| compound | space group | case | functional | remark | result |
|---|---|---|---|---|---|
| PbZrO4 | I41/a | (001) surface | r2SCAN | - | valence band maximum below the vacuum level 7.5 eV |
| NiCoZr | Imma, no. 74 | (100) surface plane | r2SCAN | - | specific surface energy 2.4 J/m² |
| NiHg2K2Br8 | C2/m, no. 12 | - | r2SCAN+rVV10 | - | max. atomic moment 1.57 Bohr magnetons; μ0M 0.00 T; energy by which FM order is favored over the best competing order -6 meV per magnetic atom |
| V15CrSi8O56 | P1, no. 1 | - | r2SCAN | the magnetic order is undecided | net spin moment 0.0 μ_B/atom |
| HfTi7(CO3)16 | P-1 | - | r2SCANh | - | computed Eg (with SOC) 3.28 eV; density 2.89 g cm⁻³; decomposition energy ΔEd (compound minus competing phases) 36 meV per atom |
| TiS3 | P21/m | neutral S vacancy | HSE06+D3 | - | net magnetic moment of the vacancy supercell relative to the pristine supercell 0.00 Bohr magnetons |
| Sn5Rh3Y2 | Cmc21, no. 36 | - | PBEsol | - | modulus of rigidity 46 GPa; E 121 GPa |
| La17TmSc6O36 | P1 | (10-2) surface | r2SCAN | - | specific surface energy 1.1 J/m² |